Calculated properties

DFT-r2SCAN gives K₃LiSi₄ (space group No. 62) a volume per atom of 29.8 Å³/atom.
DFT-r2SCAN gives HfTiB4 (space group Immm) a volume per atom of 9.3 Å³/atom.
r2SCAN+U gives Cu₃HfTa₃O₁₁ (space group No. 167) a volume per atom of 11.9 Å³/atom.
r2SCAN+rVV10 predicts that TlMg₂SbO₆ (space group No. 146) has a volume per atom of 11.4 Å³/atom.
DFT-r2SCAN gives Co₂₀Si₃B₆ (space group No. 225) a volume per atom of 9.5 Å³/atom.
DFT-r2SCAN gives NiGe₂O₆ (space group No. 136) a volume per atom of 9.1 Å³/atom.
DFT-r2SCAN gives Ta2VN3 (space group P-62m) a volume per atom of 10.8 Å³/atom.
DFT-r2SCAN gives RuIr₃BeSi₂ (space group No. 62) a volume per atom of 12.5 Å³/atom.
DFT-r2SCAN predicts that LiSiBS4 (space group I-4) has a volume per atom of 17.9 Å³/atom.
r2SCAN+U predicts that Mn₂InO₅ (space group No. 55) has a volume per atom of 10.7 Å³/atom.
DFT-r2SCAN predicts that CoScI (space group F-43m) has a volume per atom of 19.3 Å³/atom.
r2SCAN+U predicts that BaCo₂Sb₂O₈ (space group No. 148) has a volume per atom of 14.4 Å³/atom.